{"compound": "Co2Zn2Ge", "space_group": "P-3m1, trigonal", "method": "SevenNet-0 (machine-learned potential)", "average volume per atom [A^3/atom]": 14}
{"compound": "ordered Sc0.5In0.5N", "space_group": "R-3m, rhombohedral", "system": "at 10 gigapascals", "method": "r2SCAN", "average volume per atom [A^3/atom]": 12}